| Formula | Space group | Theory | Remark | Formation energy per atom [eV/atom] |
|---|---|---|---|---|
| rhombohedral LiKO | R3m | RPA@r²SCAN | doubtful: it includes the strain energy of another functional's geometry | -1.46 |